First-principles data

monoclinic Al1 B5 N6 (Cm), +1.6% biaxial strain in the (001) plane | GFN1-xTB (tight binding) | volume 6.9 Å³/atom
Pd2NiSi6 (P-3m1), on the lattice of Co2NiSi6 | PBE | density of states within about 0.2 eV of the Fermi level 0.285 states/eV per atom